[r²SCAN] nickel monosilicide [Pnma], F_Si defect: relaxation volume in a 192-site supercell = 1.5 Å3, minimum interatomic distance between the defect atom and Ni = 2.00 Å, displacement of the F defect atom from its site center = 0.62 Å, Bader net charge of the fluorine atom forming the defect = -0.75 e
[GGA-PBEsol] tetragonal (P42/nmc) HfO2 with Ge on 25% of the cation sites, stress-free, one quasi-random Hf24Ge8O64 cell (remark: the same calculation in r2SCAN+rVV10 missed its lab check; the monoclinic phase is strongly distorted; the tetragonal cell is distorted, and is tetragonal only on average): E − E_mono = 16.0 meV per formula unit
[rev-vdW-DF2] layer of adsorbed H atoms on Mo/Si-terminated tetragonal MoSi₂(110), in-plane cell area 1.25 nm²: electron work function at a surface coverage of 0.8 nm⁻² = 4.63 eV, average QTAIM (Bader) charge per adsorbate at 0.8 nm⁻² = -0.34 e, electron work function at a surface coverage of 2.4 nm⁻² = 4.61 eV, average QTAIM (Bader) charge per adsorbate at 2.4 nm⁻² = -0.40 e, electron work function at a surface coverage of 5.6 nm⁻² = 5.18 eV, average QTAIM (Bader) charge per adsorbate at 5.6 nm⁻² = -0.38 e
[r²SCAN+rVV10] 2L InSe in the parallel AbbA BccB structure, strain: +2% biaxial, stacking order: bottom → top, anions: uppercase (remark: not checked against measurements): VBM energy at 0.15 of the way from Γ to K, with the vacuum level above the slab set to zero = -5.831 eV, layer-resolved VBM weight (layer 1, numbered bottom to top) = 51 %, layer-resolved VBM weight (layer 2, numbered bottom to top) = 49 %, energy of the conduction band bottom at the zone centre with the top-side vacuum level set to zero = -4.662 eV, layer-projected weight of the conduction band minimum (CBM) on layer 1 from the bottom = 47 %, layer-projected weight of the conduction band minimum (CBM) on layer 2 from the bottom = 53 %
[r²SCAN with semicore states] amorphous-phase InGaZnO₄, Ga atom (bonded to 4 O at 1.79 to 1.91 Å), melt-quench model no. 5, without defects (remark: such values missed their lab check; a learned potential made the glass): C_Q(⁷¹Ga) = 23.1 MHz
[r²SCAN] Ru substituting for Al at the metastable form of the coincidence interface of RuAl(110) with O-terminated α-quartz SiO2(0001), Γ = 1/1.26 nm⁻² (antisite atoms), 10:6 surface-cell registry, azimuthal rotation 0°, SiO₂ strained 1.1% and -1% (remark: this method missed its lab check; an idealized interface, with no sites tried inside the SiO2; the partner has distorted; the clean interface may be only metastable; the host has moments that may be an artifact; the interface was relaxed in a higher electronic state; the conductor would break within itself first; the fracture surfaces are metastable; the bare oxygen-rich face may have a lower form): Rice–Wang strengthening energy per antisite atom on the RuAl fracture surface (positive if strengthening, negative if embrittling) = 0.20 eV, areal change in work of separation, antisite atom on the RuAl fracture surface = 0.03 J/m²
[PBE0-D3(BJ)//ωB97X-D3(BJ)] gaseous Mo(cod)⁺, quartet, cation of: (1,5-cyclooctadiene)molybdenum (remark: a ground state's spin is unsure): electronic energy of the doublet relative to the quartet = 0.12 eV
[transition-state theory on r²SCAN-D4//PBE0-D3(BJ)] gas-phase reaction SiH3(NMe2) + HF → SiH3F + HNMe2 (remark: not checked against measurements; the barrier from the reactants' complex may be much higher): lg(k′/s⁻¹) at 200 °C and 100 Pa coreactant partial pressure, pseudo-first-order = 2.6, lg(k′/s⁻¹) at 300 °C and 100 Pa coreactant partial pressure, pseudo-first-order = 2.5, lg(k′/s⁻¹) at 400 °C and 100 Pa coreactant partial pressure, pseudo-first-order = 2.5
[r²SCAN+rVV10] hydroxylated α-cristobalite SiO₂(101) with 4.9 single silanols per nm², reaction O-H* + SiMe2(NMe2)2 → O-SiMe2(NMe2)* + HNMe2 (first ligand exchange), A = 1.63 nm² per surface cell (remark: this method missed its lab check on barriers; a higher saddle may lie on the way): activation energy with respect to the adsorbed reactant = 0.52 eV, transition state energy with respect to the isolated reactants = -0.48 eV
[GGA-PBEsol] wolfram [Im3̄m], W-site Bi impurity at the mixed dislocation (b = 1/2⟨111⟩, character angle 71°), dislocation with b = 1/2⟨111⟩ lying along ⟨111⟩ in the (110) slip plane, defect–image distance 8.2 Å along the line (remark: the same calculation in r2SCAN missed its lab check): binding energy to the dislocation (positive = attractive) = 2.04 eV
[r²SCAN] [11̄0] asymmetric tilt Σ3 (557̄)/(1̄1̄3) GB of Si (diamond structure) (remark: a lower structure may exist; the boundary was relaxed in a higher electronic state): nearest-neighbor Si-Si distance = 2.28 Å
[ωB97X-D3(BJ)] gaseous Rh(MeCp)(C2H4), name: (ethylene)(methylcyclopentadienyl)rhodium: shortest central atom–ligand distance d(Rh–C) = 2.063 Å, longest Rh–C distance from the central atom to a ligand = 2.270 Å, C2H4-Rh-MeCp angle = 144 degrees
[rev-vdW-DF2//r²SCAN+rVV10] YF3(010), reaction Y* + 3 F* + 3 Hacac(g) → Y vacancy + Y(acac)3(g) + 3 HF(g) at a top Y atom (originally bonded to 8 F), 1.66 nm² cell (remark: r2SCAN+rVV10 missed its lab check on which materials etch): energy change of the overall reaction per etched atom = 4.48 eV
[RPBE//rev-vdW-DF2] the reaction SiBr2Cl2* → SiBr2Cl* + Cl* on Si-terminated TiSi(210) (axes b < c < a) (remark: only an estimate, as no saddle converged; the reactant is unbound in this method, so this means little): transition-state energy relative to the adsorbed reactant = 0.51 eV
[scalar-relativistic r²SCAN] neutral Be atom interacting with a neutral Cs atom in vacuum, spin treatment: unrestricted, state: lowest found: S² expectation value at an internuclear distance of 1.5 Å = 3.76, S² expectation value at an internuclear distance of 1.6 Å = 3.76, S² expectation value at an internuclear distance of 1.8 Å = 3.75, S² expectation value at an internuclear distance of 2 Å = 3.75, S² expectation value at an internuclear distance of 2.2 Å = 0.78, S² expectation value at an internuclear distance of 2.4 Å = 0.77
[r²SCAN+rVV10] polar orthorhombic (Pca21) HfO₂ with Si on 6.25% of the cation sites, (001) epitaxial film, biaxial strain of -3%, alloy modelled by one Hf₃₀Si₂O₆₄ SQS, spatially uniform switching where the spacer layers turn polar and the polar layers turn into spacers (remark: not checked against measurements): ferroelectric switching barrier = 90.0 meV per formula unit, energy of the switched state referenced to the as-built state, dopants staying on the same sites = 0.0 meV per formula unit, spontaneous polarization Ps (half the switched charge along c) = 56.4 μC/cm2